First-principles data

* Ti2PoO6 (space group P-31m): r2SCAN+rVV10 volume 11.8 Å³/atom